* amorphous indium gallium zinc oxide with an atomic ratio of In:Ga:Zn = 3:2:1, O atom (bonded to 1 In and 2 Ga; 3.30 Å from the defect) at an O vacancy (charge 0; the missing O was bonded to 3 In and 1 Zn; nearest metals In at 1.9 Å, Zn at 1.9 Å, In at 2.1 Å, In at 3.2 Å and Zn at 3.5 Å): LAK on r²SCAN geometries (remark: such values missed their lab check; a learned potential made the glass; it may ionize in a larger cell) quadrupole coupling C_Q of ¹⁷O 5.90 MHz
* non-crystalline In-Zn oxide of metal composition In:Zn = 5:1, O atom (bonded to 3 In and 1 Zn at 2.08 to 2.32 Å), defect-free quenched configuration #7: r²SCAN with semicore states (remark: such values missed their lab check; a learned potential made the glass) quadrupole coupling C_Q of ¹⁷O 1.81 MHz
* non-crystalline In-Ga oxide of metal composition In:Ga = 3:1, O atom (bonded to 2 In and 1 Ga; 3.74 Å from the defect) at an O vacancy holding one H (charge +1; as H on metal; the missing O was bonded to 2 In and 2 Ga; nearest metals Ga at 1.9 Å, In at 2.3 Å, Ga at 2.4 Å, In at 2.5 Å and Ga at 3.4 Å): LAK on r²SCAN geometries (remark: such values missed their lab check; a learned potential made the glass; the structure isn't a minimum in HSE06; includes a lasting rearrangement of the glass) quadrupole coupling C_Q of ¹⁷O 5.10 MHz
* non-crystalline In-Ga oxide of metal composition In:Ga = 1:2, O atom (bonded to 2 In and 1 Ga; 3.03 Å from the defect) at an O vacancy holding two H (charge 0; as two H on metals; the missing O was bonded to 2 In and 1 Ga; nearest metals Ga at 1.9 Å, Ga at 2.7 Å, In at 2.9 Å, Ga at 3.2 Å and In at 3.3 Å): HSE06 on r²SCAN geometries (remark: such values missed their lab check; a learned potential made the glass) quadrupole coupling C_Q of ¹⁷O 6.24 MHz
* amorphous In₂O₃, O atom (bonded to 3 In; 2.86 Å from the defect) at interstitial H (charge -1; as H on metal; nearest metals In at 1.8 Å, In at 2.0 Å, In at 3.1 Å, In at 3.2 Å and In at 3.2 Å): LAK on r²SCAN geometries (remark: such values missed their lab check; a learned potential made the glass; usually not the lowest form at this charge) quadrupole coupling C_Q of ¹⁷O 5.18 MHz
* non-crystalline Ga-Zn oxide of metal composition Ga:Zn = 1:1, O atom (of a hydroxyl; neighbours Ga at 1.86 Å (which has 5 O), Zn at 1.94 Å (4 O); H at 0.983 Å; 0.98 Å from the defect) at interstitial H (charge -1; as a hydroxyl; nearest metals Zn at 2.4 Å, Ga at 2.5 Å, Ga at 2.6 Å, Zn at 2.7 Å and Ga at 3.0 Å): HSE06 on r²SCAN geometries (remark: such values missed their lab check; a learned potential made the glass; metals trap two of the electrons; includes a lasting rearrangement of the glass; the sign means little, as η is near 1) quadrupole coupling C_Q of ¹⁷O 5.98 MHz, field-gradient asymmetry η 0.85
* amorphous indium gallium zinc oxide with an atomic ratio of In:Ga:Zn = 1:2:1, O atom (bonded to 2 In and 2 Ga at 1.87 to 2.38 Å), defect-free quenched configuration #5: r²SCAN with semicore states (remark: such values missed their lab check; a learned potential made the glass) quadrupole coupling C_Q of ¹⁷O 2.47 MHz
* amorphous indium gallium zinc oxide with an atomic ratio of In:Ga:Zn = 2:3:1, O atom (bonded to 3 In at 2.05 to 2.17 Å), defect-free quenched configuration #8: LAK on r²SCAN geometries (remark: such values missed their lab check; a learned potential made the glass) quadrupole coupling C_Q of ¹⁷O 5.27 MHz
* non-crystalline In-Zn oxide of metal composition In:Zn = 2:1, O atom (bonded to 3 In and 1 Zn; 3.20 Å from the defect) at an O vacancy holding two H (charge 0; as two H on metals; the missing O was bonded to 2 In and 2 Zn; nearest metals Zn at 2.1 Å, In at 2.3 Å, In at 2.5 Å, In at 3.0 Å and Zn at 3.3 Å): r²SCAN (remark: such values missed their lab check; a learned potential made the glass; includes a lasting rearrangement of the glass) quadrupole coupling C_Q of ¹⁷O 2.76 MHz, field-gradient asymmetry η 0.62
* amorphous In-Ga-Zn oxide (In:Ga:Zn = 1:3:2), O atom (bonded to 1 In and 2 Ga; 2.83 Å from the defect) at interstitial H (charge -1; as H on metal; nearest metals Ga at 1.6 Å, Zn at 1.8 Å, Ga at 3.1 Å, In at 3.2 Å and Ga at 3.3 Å): r²SCAN (remark: such values missed their lab check; a learned potential made the glass; usually not the lowest form at this charge) quadrupole coupling C_Q of ¹⁷O 5.12 MHz, field-gradient asymmetry η 0.14
* amorphous Ga-Zn oxide (Ga:Zn = 1:2), O atom (bonded to 2 Ga and 1 Zn; to 1 Ga and 3 Zn without the defect; 3.47 Å from the defect) at an O vacancy holding one H (charge +1; as H on metal; the missing O was bonded to 1 Ga and 3 Zn; nearest metals Zn at 1.7 Å, Zn at 2.3 Å, Zn at 2.5 Å, Zn at 2.6 Å and Ga at 3.3 Å): r²SCAN (remark: such values missed their lab check; a learned potential made the glass; includes a lasting rearrangement of the glass) quadrupole coupling C_Q of ¹⁷O 2.46 MHz, field-gradient asymmetry η 0.51
* amorphous indium gallium zinc oxide with an atomic ratio of In:Ga:Zn = 1:4:1, O atom (bonded to 1 In and 2 Ga; 2.76 Å from the defect) at an O vacancy (charge 0; the missing O was bonded to 3 Ga; nearest metals Ga at 1.4 Å, Ga at 1.7 Å, Ga at 2.4 Å, Ga at 3.5 Å and In at 3.6 Å): LAK on r²SCAN geometries (remark: such values missed their lab check; a learned potential made the glass) quadrupole coupling C_Q of ¹⁷O 3.24 MHz
* amorphous Ga-Zn oxide (Ga:Zn = 2:1), O atom (bonded to 2 Ga and 1 Zn; 3.44 Å from the defect) at interstitial H (charge -1; as H on metal; nearest metals Zn at 1.6 Å, Ga at 1.8 Å, Ga at 2.9 Å, Zn at 3.1 Å and Zn at 3.2 Å): HSE06 on r²SCAN geometries (remark: such values missed their lab check; a learned potential made the glass; usually not the lowest form at this charge) quadrupole coupling C_Q of ¹⁷O 6.24 MHz
* amorphous In-Zn oxide (In:Zn = 1:2), O atom (bonded to 2 In and 2 Zn; to 3 In and 2 Zn without the defect; 3.39 Å from the defect) at an O vacancy with two H 4.1 and 4.2 Å away (charge 0; as two H on metals; the missing O was bonded to 4 In; the metals nearest to the vacant site are In at 2.3 Å, In at 2.6 Å, In at 2.6 Å, In at 2.8 Å and Zn at 3.0 Å): r²SCAN (remark: such values missed their lab check; a learned potential made the glass) quadrupole coupling C_Q of ¹⁷O 1.38 MHz, field-gradient asymmetry η 0.89
* amorphous indium gallium zinc oxide with an atomic ratio of In:Ga:Zn = 2:1:1, O atom (bonded to 4 In; 3.83 Å from the defect) at interstitial H (charge -1; as a hydroxyl; nearest metals Zn at 2.6 Å, Ga at 2.7 Å, In at 2.7 Å, In at 2.7 Å and Zn at 3.1 Å): r²SCAN (remark: such values missed their lab check; a learned potential made the glass; it may ionize in a larger cell; metals trap two of the electrons, and in HSE06 such forms are almost never as stable as charge +1) quadrupole coupling C_Q of ¹⁷O -2.23 MHz, field-gradient asymmetry η 0.77
* non-crystalline In-Zn oxide of metal composition In:Zn = 1:3, O atom (bonded to 1 In and 2 Zn; 2.84 Å from the defect) at interstitial H (charge -1; as H on metal; nearest metals Zn at 1.6 Å, Zn at 2.4 Å, Zn at 2.4 Å, Zn at 2.7 Å and Zn at 3.2 Å): HSE06 on r²SCAN geometries (remark: such values missed their lab check; a learned potential made the glass; usually not the lowest form at this charge; includes a lasting rearrangement of the glass) quadrupole coupling C_Q of ¹⁷O 4.61 MHz
* non-crystalline In-Ga oxide of metal composition In:Ga = 2:1, O atom (bonded to 3 In; to 4 In without the defect; 3.84 Å from the defect) at an O vacancy (charge +2; the missing O was bonded to 4 In; nearest metals In at 2.2 Å, In at 2.3 Å, In at 2.3 Å, In at 2.5 Å and In at 3.6 Å): r²SCAN (remark: such values missed their lab check; a learned potential made the glass) quadrupole coupling C_Q of ¹⁷O -4.22 MHz, field-gradient asymmetry η 0.56
* amorphous indium gallium zinc oxide with an atomic ratio of In:Ga:Zn = 3:1:1, O atom (bonded to 3 In and 1 Zn at 2.06 to 2.37 Å), defect-free quenched configuration #6: LAK on r²SCAN geometries (remark: such values missed their lab check; a learned potential made the glass) quadrupole coupling C_Q of ¹⁷O 2.50 MHz
* non-crystalline Ga-Zn oxide of metal composition Ga:Zn = 5:1, O atom (bonded to 2 Ga and 1 Zn; 2.93 Å from the defect) at interstitial H (charge -1; as H on metal; nearest metals Zn at 1.7 Å, Ga at 1.7 Å, Zn at 2.5 Å, Ga at 2.9 Å and Ga at 3.1 Å): r²SCAN (remark: such values missed their lab check; a learned potential made the glass; usually not the lowest form at this charge) quadrupole coupling C_Q of ¹⁷O 5.25 MHz, field-gradient asymmetry η 0.49
* amorphous In-Zn oxide (In:Zn = 1:5), O atom (bonded to 4 Zn at 1.96 to 2.08 Å), defect-free, quenched sample 3: LAK on r²SCAN geometries (remark: such values missed their lab check; a learned potential made the glass) quadrupole coupling C_Q of ¹⁷O -3.09 MHz
* non-crystalline In-Ga oxide of metal composition In:Ga = 1:5, O atom (bonded to 4 Ga; 3.15 Å from the defect) at an O vacancy (charge +2; the missing O was bonded to 3 Ga; nearest metals Ga at 1.8 Å, Ga at 2.0 Å, Ga at 2.3 Å, Ga at 2.5 Å and Ga at 3.2 Å): LAK on r²SCAN geometries (remark: such values missed their lab check; a learned potential made the glass; includes a lasting rearrangement of the glass) quadrupole coupling C_Q of ¹⁷O -3.06 MHz
* non-crystalline In-Zn oxide of metal composition In:Zn = 1:1, O atom (bonded to 2 In and 2 Zn; 3.38 Å from the defect) at an O vacancy with one H 2.3 Å away (charge -1; as H on metal; the missing O was bonded to 1 In and 3 Zn; the metals nearest to the vacant site are In at 1.5 Å, Zn at 1.7 Å, Zn at 1.9 Å, Zn at 2.4 Å and Zn at 3.4 Å): LAK on r²SCAN geometries (remark: such values missed their lab check; a learned potential made the glass; it may ionize in a larger cell; metals trap two of the electrons, and in HSE06 such forms are almost never as stable as charge +1) quadrupole coupling C_Q of ¹⁷O 2.55 MHz
* amorphous indium gallium zinc oxide with an atomic ratio of In:Ga:Zn = 5:1:6, O atom (bonded to 2 In, 1 Ga and 1 Zn at 1.94 to 2.22 Å), defect-free quenched configuration #5: r²SCAN with semicore states (remark: such values missed their lab check; a learned potential made the glass) quadrupole coupling C_Q of ¹⁷O 2.72 MHz
* amorphous indium gallium zinc oxide with an atomic ratio of In:Ga:Zn = 10:1:1, O atom (bonded to 3 In and 1 Zn; 3.42 Å from the defect) at an O vacancy (charge 0; the missing O was bonded to 3 In; nearest metals In at 2.1 Å, In at 2.2 Å, In at 2.8 Å, In at 3.6 Å and In at 3.6 Å): HSE06 on r²SCAN geometries (remark: such values missed their lab check; a learned potential made the glass; it may ionize in a larger cell; includes a lasting rearrangement of the glass) quadrupole coupling C_Q of ¹⁷O 3.02 MHz